{"formula": "Sc6RuTe2", "sg": "P-62m, #189", "case": "uniaxial strain ∥ [1-100]: -2.25%", "xc": "MS-PBEl", "remark": "doubtful: the cells may differ in a second way, such as a distortion that only some of them made, so their differences needn't come from the stated change", "D(E) averaged from about 0.2 eV below to about 0.2 eV above E_F [states/eV per atom]": 0.898}